First-principles data

Q: What does ωB97M-V//ωB97X-D3(BJ) give for gaseous FeF2(CO)3⁻ (doublet, anion of: tricarbonyldifluoroiron) (remark: the quartet is spin-contaminated, so the true gap may differ much; a ground state's spin is unsure)?
A: The electronic energy of the quartet relative to the doublet is 0.12 eV.